* melt-quenched amorphous InGaZnO4 (quench rate 270 K/ps), Zn atom (bonded to 4 O; 3.55 Å from the defect) at an O vacancy (charge +2; the missing O was bonded to 1 In and 2 Zn; nearest metals Zn at 2.6 Å, Zn at 2.7 Å, In at 3.1 Å, Zn at 3.5 Å and Ga at 3.6 Å): r2SCAN (remark: not checked against measurements; a learned potential made the glass; includes a lasting rearrangement of the glass; without the cell's charged background, about 0.2 eV higher per unit of positive charge; with the core hole its sign may differ) initial-state Zn 1s core-level shift (CLS) from the mean Zn binding energy in the defect-free film 0.06 eV, initial-state Zn 1s core-level shift (CLS) from the same atom's binding energy in the pristine structure -0.03 eV